Compound, Symmetry, System, Theory, Result
monoclinic RuCu2Al2, "Cm, No. 8", -, DFT-HSE06, heat of formation -0.4 eV/atom
Au3TaSeTe3, R3m, -, DFT (LDA), effective mass of electrons 0.37 m0
orthorhombic In2GaAl3P6, "C222, No. 21", -, DFT-PBEsol, directionally averaged hole effective mass (harmonic mean) 0.264 m0; G_VRH 41.16 GPa; VRH Young's modulus 105.3 GPa; Poisson's ratio (Hill) 0.279; Vickers hardness predicted by an empirical model 6.215 GPa
orthorhombic Cd3S2Se, "Immm, No. 71", at 1 GPa, CHGNet 0.3.0 (machine-learned potential), cell volume per atom 21 Å³/atom